Computed values

Sr4As2O (I4/mmm), interstitial H | r2SCAN, against HSE06's band edges | defect's donor level, below the conduction-band bottom: 0.93 eV | defect's acceptor level, above the valence-band top: 0.92 eV | defect's deepest level, from the nearer band edge: 0.92 eV | formation energy of interstitial H⁺ at the valence-band top: 0.33 eV
ScSCl (Pmmn), substitutional magnesium impurity at the scandium site (Mg_Sc) | r2SCAN+rVV10, against HSE06's band edges | defect's donor level, below the conduction-band bottom: 2.46 eV | dopant acceptor level above the valence-band top: 0.61 eV | defect's deepest level, from the nearer band edge: 0.61 eV
pyrochlore Y2Ge2O7 (Fd-3m), interstitial Cl | r2SCAN, against HSE06's band edges | defect's donor level, below the conduction-band bottom: 2.59 eV | defect's acceptor level, above the valence-band top: 2.60 eV | defect's deepest level, from the nearer band edge: 2.59 eV
Be3HgTe4 (P-4m2), hydrogen interstitial (H_i) | r2SCAN+rVV10, against HSE06's band edges | defect's donor level, below the conduction-band bottom: 1.13 eV | defect's acceptor level, above the valence-band top: 0.63 eV | defect's deepest level, from the nearer band edge: 0.63 eV | formation energy of interstitial H⁺ at the valence-band top: 1.33 eV
WGaBiO6 (P31c), substitutional nitrogen impurity at the oxygen site (N_O) | r2SCAN, against HSE06's band edges | defect's donor level, below the conduction-band bottom: 2.37 eV | dopant acceptor level above the valence-band top: 0.93 eV | defect's deepest level, from the nearer band edge: 0.93 eV
Cu2Zn2Ge3I12 (C2/m), Ga on Ge's site | r2SCAN+rVV10, against HSE06's band edges | defect's donor level, below the conduction-band bottom: 1.84 eV | defect's acceptor level, above the valence-band top: 1.07 eV | defect's deepest level, from the nearer band edge: 1.07 eV
Bi2GeTeO8 (P2/c), interstitial Cl | r2SCAN, against HSE06's band edges | defect's donor level, below the conduction-band bottom: 1.35 eV | defect's acceptor level, above the valence-band top: 2.81 eV | defect's deepest level, from the nearer band edge: 1.35 eV
Be4Sb2Te3 (I4_1/amd), hydrogen interstitial (H_i) | r2SCAN+rVV10, against HSE06's band edges | defect's donor level, below the conduction-band bottom: 1.10 eV | defect's acceptor level, above the valence-band top: 0.38 eV | defect's deepest level, from the nearer band edge: 0.38 eV | formation energy of interstitial H⁺ at the valence-band top: 1.53 eV
ordered Cd0.25Zn0.75Te (I-42m), hydrogen interstitial (H_i) | r2SCAN+rVV10, against HSE06's band edges | defect's donor level, below the conduction-band bottom: 1.07 eV | defect's acceptor level, above the valence-band top: 1.00 eV | defect's deepest level, from the nearer band edge: 1.00 eV | formation energy of interstitial H⁺ at the valence-band top: 1.23 eV
InI (Cmcm), hydrogen interstitial (H_i) | r2SCAN, against HSE06's band edges | defect's donor level, below the conduction-band bottom: 0.67 eV | defect's acceptor level, above the valence-band top: 1.03 eV | defect's deepest level, from the nearer band edge: 0.67 eV | formation energy of interstitial H⁺ at the valence-band top: 0.79 eV
c-In2O3, substitutional iron impurity at the indium site (Fe_In) | r2SCAN, against HSE06's band edges | defect's donor level, below the conduction-band bottom: 1.30 eV | defect's deepest level, from the nearer band edge: 1.30 eV
Al2CuCsTe4 (Ima2), substitutional nickel impurity at the copper site (Ni_Cu) | r2SCAN+rVV10, against HSE06's band edges | defect's donor level, below the conduction-band bottom: 2.15 eV | defect's acceptor level, above the valence-band top: 1.46 eV | defect's deepest level, from the nearer band edge: 1.10 eV | peak energy of the acceptor's emission: 1.21 eV | defect's classical barrier to capture: 1.49 eV